Computed values

| formula | space group | case | theory | result |
|---|---|---|---|---|
| LaPPd | P63/mmc | - | PBEsol with the coupling to phonons | Sommerfeld constant γ 1.62 mJ/(mol K²) |
| BiBr3 | R-3 | - | r²SCAN+D4 | magnetization M 0.00 Bohr magnetons per atom |
| AuBeS3Sc | P3m1 | temperature: 300 | DFT-PBEsol | lattice thermal conductivity along the most conductive direction at room temperature from the Boltzmann transport equation with PBEsol 8.63 W/m·K; orientation-averaged κph at room temperature with all elements monoisotopic, from PBEsol Boltzmann transport 6.59 W/m·K; PBEsol-BTE average phonon linewidth normalized by frequency at room temperature 3.0 %; relative contribution of phonon coherences to the lattice thermal conductivity at room temperature (BTE, PBEsol) 3 %; 4ph share of the total scattering rate of heat-carrying phonons in a PBEsol phonon BTE calculation at room temperature 11 %; phonon mean free path at 50% cumulative lattice thermal conductivity at room temperature (BTE, PBEsol) 17.0 nm |
| F5KLuNa | P-1 | - | r²SCAN, of the electrons alone, at long wavelengths | n_max − n_min 0.022; optical index n 1.438 |